compound  symmetry  system  method  mean atomic volume [A^3/atom]
SrZn2F6  No. 12  -  DFT-PBEsol  14.6
MAX-phase V2GaC  -  +1.2% uniaxial strain along [11-20]  PET-OMat-S (machine-learned potential)  12.1
In2Bi2S5  No. 164  -  rVV10  25.4
Ag7Sn  No. 225  +1% biaxial strain in the (111) plane  GFN1-xTB (tight binding)  18.4
Te2AsPCl2  No. 6  -  DFT (LDA)  24.3
ordered In0.5Al0.5P0.5Sb0.5  No. 160  -1.2% biaxial strain in the (0001) plane  DFT-r2SCAN  26.8
ordered CdS0.75Te0.25  No. 8  -  DFT-PBEsol  26.9
gallium vanadate  No. 12  -  r2SCAN+D3(BJ)  11.2
YScAs  No. 129  -  DFT-PBEsol  21.5
Ta3MoGa2C2  No. 156  -  MACE-MPA-0 (machine-learned potential)  14.2
RuPd2NiGe2  No. 115  -  DFT-r2SCAN  14.4
ordered Ga0.5Al0.5BN2  No. 160  +2% biaxial strain in the (0001) plane  DFT-PBEsol  8.6
LaTeCl  Pmmn  -  SevenNet-0+D3(BJ) (machine-learned potential)  35.0
ordered Mo0.5W0.5Ge2  No. 65  at 3 GPa  DFT-r2SCAN  14.8
MgCd5S4Te2  Cm  -  mBEEF  28.3
Cs2K2BeBi2  No. 160  -  WC  46.4